Computed values

r2SCAN+rVV10 with HSE06 band edges gives lead-site platinum (Pt_Pb) in rock-salt PbSe (best-case growth conditions for incorporation, μ_Pt = -0.2 eV and μ_Pb = -0.77 eV with the elemental standard states as zero) (remark: a lower state may be missing; not checked against measurements) a formation energy with Fermi level at valence band top (charge +2) of 1.39 eV and a formation energy with Fermi level at valence band top (charge +1) of 1.64 eV.

r2SCAN with HSE06 band edges gives Se on O's site in YAG (Y3Al5O12) (space group Ia-3d) (in the growth that favours it most, with chemical potentials relative to the elements of 0 eV for Se and -3.04 eV for O) (remark: not checked against measurements) a formation energy with Fermi level at valence band top (charge +2) of -0.34 eV, a formation energy with Fermi level at valence band top (charge +1) of 1.75 eV, a formation energy with Fermi level at valence band top (charge 0) of 3.97 eV and a formation energy with Fermi level in mid gap of 3.97 eV.

r2SCAN with HSE06 band edges predicts that zinc-site gold (Au_Zn) in ordered Mg0.5Zn0.5O (space group #26) (chemically ordered alloy, growth conditions giving the lowest formation energy, Δμ(Au) = 0 eV, Δμ(Zn) = -2.18 eV with respect to elemental Au and Zn) (remark: the host itself is unstable; the chemical potentials are unsure; not checked against measurements) has a formation energy with Fermi level at valence band top (charge +2) of 0.78 eV, a formation energy with Fermi level at valence band top (charge +1) of 1.71 eV, a formation energy with Fermi level at valence band top (charge 0) of 2.91 eV, a formation energy with Fermi level at valence band top (charge -1) of 5.13 eV and a formation energy with Fermi level in mid gap of 2.91 eV.

r2SCAN with HSE06 band edges predicts that zinc-site antimony (Sb_Zn) in ordered Mg0.125Zn0.875Se (space group #216) (ordered alloy, 4-fold Se-coordinated 4b site, mean host bond length 2.47 Å, optimal growth conditions for incorporation on this site, μ(Sb) = 0 eV and μ(Zn) = -1.21 eV with respect to the elements) (remark: an unsure finite-size correction; not checked against measurements) has a formation energy with Fermi level at valence band top (charge +3) of -0.03 eV.

r2SCAN+rVV10 with HSE06 band edges gives Rh on Mg's site in MgZnSe2 (space group P-4m2) (an ordered alloy, in the growth that favours it most, with chemical potentials relative to the elements of -0.05 eV for Rh and -2.11 eV for Mg) (remark: the defect may not keep this charge in a larger cell; an unsure finite-size correction; not checked against measurements) a formation energy with Fermi level at valence band top (charge +3) of 0.93 eV.

r2SCAN with HSE06 band edges gives gallium-site calcium (Ca_Ga) in monoclinic Ga2O3 (4i Wyckoff site, 6 O neighbours, mean distance 2.00 Å, most favourable growth conditions, Δμ_Ca = -5.67 eV and Δμ_Ga = -3.57 eV relative to the elemental phases) (remark: not checked against measurements) a formation energy with Fermi level at valence band top (charge +1) of 2.33 eV.